DFT results

HgCdSeTe [Pm]
functional: WC
remark: doubtful: it includes the strain energy of another functional's geometry
ΔE vs. Pmm2 order: -1.061 meV/atom

Mo2S3Se [Pmn21]
functional: PET-MAD-S 1.6+D3(BJ) (machine-learned potential)
ΔE vs. Pmm2 order: -1.086 meV/atom

Ga3AlAs4 [Pc]
functional: PW91
remark: doubtful: it includes the strain energy of another functional's geometry
ΔE vs. Pmm2 order: -0.063 meV/atom

BaSrTi2O6 (BST 50/50) [I4mm]
functional: DFT-LDA
remark: doubtful: it includes the strain energy of another functional's geometry
ΔE vs. Pmm2 order: 6.878 meV/atom